Simulation summary

gaseous Ru(Me-amd)2(CO), name: carbonylbis(N,N'-dimethylacetamidinato)ruthenium by ωB97X-D3(BJ) => distance from the Ru centre to the nearest ligand N atom 2.082 Å, longest center-to-ligand Ru–N distance 2.099 Å, centre-to-ligand Ru–C distance 1.756 Å, smallest C–Ru–N bond angle 96 °, largest ∠C–Ru–N 99 °, smallest N–Ru–N bond angle 62 °
isolated Ru atom on suspended single-layer h-BN with a V_B defect whose 3 nearest-neighbour atoms are replaced by O, TS for passing through the sheet by r²SCAN+rVV10 => minimum Ru–N separation 2.33 Å, energy required to deform the sheet 3.07 eV
gaseous Ru(acnac)3, acnac: 4-methylamino-3-penten-2-onato by PBE0-D3(BJ) => shortest Ru-N bond length (center to ligand) 2.026 Å, maximum Ru-N distance between the central atom and its ligands 2.080 Å, shortest Ru-O bond length (center to ligand) 1.997 Å, maximum Ru-O distance between the central atom and its ligands 2.017 Å, q_IAO of the central Ru 1.13 e, QTAIM atomic charge q(Ru) at the central atom 1.56 e